{"compound": "MnCo5", "space_group": "P4/mmm", "method": "PBEsol", "remark": "doubtful", "elastic constant C13 [GPa]": 186.6, "elastic constant C33 [GPa]": 341.0, "elastic constant C44 [GPa]": 188.1, "largest spin moment on one atom [μB]": 1.642, "Poisson's ratio (Hill average)": 0.269, "longitudinal speed of sound in a polycrystal [km/s]": 6.623}
{"compound": "tetragonal Cs2AgAuCl2Br4", "space_group": "I4/mmm", "method": "PBEsol", "elastic constant C13 [GPa]": 6.25, "elastic constant C33 [GPa]": 27.19, "elastic constant C44 [GPa]": 3.60, "Poisson's ratio (Hill average)": 0.323, "longitudinal speed of sound in a polycrystal [km/s]": 2.290, "transverse speed of sound in a polycrystal [km/s]": 1.171}
{"compound": "tetragonal Ti2CrZn intermetallic", "space_group": "P4/mmm", "method": "PBEsol", "elastic constant C13 [GPa]": 111.1, "elastic constant C33 [GPa]": 173.6, "elastic constant C44 [GPa]": 31.63, "Poisson's ratio (Hill average)": 0.360, "longitudinal speed of sound in a polycrystal [km/s]": 5.710, "transverse speed of sound in a polycrystal [km/s]": 2.673}
{"compound": "rhombohedral Ru2Ni3Cu2 intermetallic", "space_group": "R-3m", "method": "PBEsol", "elastic constant C13 [GPa]": 129.8, "elastic constant C33 [GPa]": 386.3, "elastic constant C44 [GPa]": 85.14, "largest spin moment on one atom [μB]": 0.674, "Poisson's ratio (Hill average)": 0.319, "longitudinal speed of sound in a polycrystal [km/s]": 5.859}